Sc$_2$In$_2$Y$_3$N$_7$ [R3m] by revPBE0 → calculated smallest direct gap 3.130 eV
BaTeSe$_2$ [P4mm] by GGA-PBEsol → volume 30 Å³ per atom
MgZnSSe [P$\bar{4}$m2], under biaxial strain of +1% in the (001) plane by r2SCAN meta-GGA → lattice constant a 4.041 Å, lattice constant c 11.22 Å, density 3.639 g/cm³, mean distance to the nearest neighbour 2.431 Å, shortest distance from Se to its first shell of neighbours 2.462 Å, longest distance from Se to its first shell of neighbours 2.550 Å
CaCu$_2$O$_3$ [Cmmm] by DFT-LDA → density of states within about 0.2 eV of the Fermi level 0.331 states/eV per atom
Ag$_2$Pb$_2$Se$_3$ [C2/m] by GGA-PBEsol → bulk modulus 31 GPa
K$_3$Sc$_3$Se$_2$STe$_3$ [Cm], +0.8% [100] uniaxial strain by HSE06 hybrid DFT → calculated smallest direct gap 2.335 eV
BaMgAg$_2$In [I$\bar{4}$m2] by PET-MAD-S 1.6 (machine-learned potential) → formation energy -0.3 eV per atom
Ta$_4$Ru$_3$ [P6/mmm] by HSE06 hybrid DFT → calculated band gap 0.0 eV
CaCu4In [F-43m], +0.75% uniaxial strain along [001] by HSE03 (remark: without LO-TO splitting) → highest zone-center phonon frequency 231 cm⁻¹
NaAuBaSe$_2$ [P2/c] by GGA-PBEsol → bulk modulus 31 GPa
Si5CGe4 [I-4m2], at 3 GPa by rMS-RPBEl → density of states within about 0.2 eV of the Fermi level 0.037 states/eV per atom
BeZnSTe [R3m] by r2SCAN meta-GGA → lattice constant a 3.906 Å, lattice constant c 19.40 Å, density 4.549 g/cm³, mean distance to the nearest neighbour 2.343 Å, shortest distance from Te to its first shell of neighbours 2.431 Å, longest distance from Te to its first shell of neighbours 2.536 Å
LaPd$_2$Ga [R$\bar{3}$m] by SCAN+rVV10 → density of states within about 0.2 eV of the Fermi level 0.511 states/eV per atom, mean Fermi velocity 5.810 10⁵ m/s
CuSbTe$_2$ [Pnma] by GGA-PBEsol → formation energy 0.0 eV per atom
HfZr$_2$NbN$_4$ [Pmm2] by r2SCAN meta-GGA → lattice constant a 3.115 Å, lattice constant b 5.497 Å, lattice constant c 5.407 Å, density 9.144 g/cm³, mean distance to the nearest neighbour 2.258 Å
BaAg$_2$SiSe$_4$ [I$\bar{4}$2m], under biaxial strain of +0.5% in the (001) plane by PET-OMAD-S (machine-learned potential) (remark: without LO-TO splitting) → highest zone-center phonon frequency 398 cm⁻¹